SnSbAs2 [R3m] | vdW-DF2 (remark: doubtful: it relaxed to a cell whose proportions differ from the given one's by over 8%) | density of electronic states g(E) within roughly 0.4 eV on either side of the Fermi level: 0.551 states/eV per atom
La4Pt [I4/m], neutral Pt vacancy, 25-atom cell | r2SCAN+SOC | density of electronic states g(E) within roughly 0.4 eV on either side of the Fermi level: 1.310 states/eV per atom
Mn4CrSe8 [R-3m], substitutional germanium on the manganese site (site 1 of 2), 1 in 8 | LDA | density of electronic states g(E) within roughly 0.4 eV on either side of the Fermi level: 0.457 states/eV per atom | spin polarisation of the electronic states near the Fermi level: 37.17 % | net spin magnetic moment per cell: 30.68 μ_B | highest spin magnetic moment among all atomic sites: 4.432 μ_B
L12 Pt3Sn | LDA | density of electronic states g(E) within roughly 0.4 eV on either side of the Fermi level: 0.336 states/eV per atom
TiCoAl [I4mm], substitutional niobium on the titanium site, 1 in 9 | TM | density of electronic states g(E) within roughly 0.4 eV on either side of the Fermi level: 0.927 states/eV per atom
RuN2 [Pnnm], Mo substituting for Ru, 1 in 8 | WC | density of electronic states g(E) within roughly 0.4 eV on either side of the Fermi level: 0.416 states/eV per atom
Cu3AsSSe3 [Cm] | LDA | density of electronic states g(E) within roughly 0.4 eV on either side of the Fermi level: 0.365 states/eV per atom
YZrSb [I4/mmm], neutral yttrium-site vacancy, 30-atom cell | PBEsol | density of electronic states g(E) within roughly 0.4 eV on either side of the Fermi level: 0.902 states/eV per atom
Pd3Te2 [Cmcm] | r2SCAN-L | density of electronic states g(E) within roughly 0.4 eV on either side of the Fermi level: 0.564 states/eV per atom
Zr3PdNiCuAl3 [P-6] | PBEsol | density of electronic states g(E) within roughly 0.4 eV on either side of the Fermi level: 0.636 states/eV per atom
YbAgBi [P63mc], substitutional arsenic on the bismuth site, 1 in 12 | optB86b-vdW (remark: doubtful) | density of electronic states g(E) within roughly 0.4 eV on either side of the Fermi level: 0.113 states/eV per atom
tetragonal Heusler FeRh2Sn | PBEsol | density of electronic states g(E) within roughly 0.4 eV on either side of the Fermi level: 0.832 states/eV per atom | spin polarisation of the electronic states near the Fermi level: -59.84 % | highest spin magnetic moment among all atomic sites: 3.106 μ_B